{"compound": "Sc2TiMnSi2 (scandium titanium manganese silicide)", "space_group": "P-4m2, #115", "system": "(001) surface plane, t_film = 14.1 Å", "method": "r2SCAN", "remark": "doubtful", "electronic DOS in a window of about ±0.2 eV centered on the Fermi energy [states/eV per atom]": 0.508, "spin polarization ratio near the Fermi energy [%]": -22.77, "highest spin moment of any atom [μB]": 3.118}
{"compound": "Zr3C2 (zirconium carbide)", "space_group": "R-3m, #166", "system": "(11-20) surface plane, t_film = 8.3 Å", "method": "r2SCAN+SOC", "electronic DOS in a window of about ±0.2 eV centered on the Fermi energy [states/eV per atom]": 0.564}